DFT results

α-GaN, point defect Cd_{Ga}, q = 0, S = 1/2, approximate Cs symmetry / PBEsol on HSE06 geometries / net spin on all the Cd atoms: 0.03 electrons / net spin on all the Ga atoms: 0.01 electrons / net spin on all the N atoms: 0.96 electrons